Simulation summary

Crystal & Symmetry & Functional & ΔH$_f$ [eV/atom] \\
\hline
Mn$_2$Ge & No. 129 & DFT-r2SCAN & -0.18 \\
Ni3AuAs2Se2 & P-3m1 & DFT-r2SCAN & -0.15 \\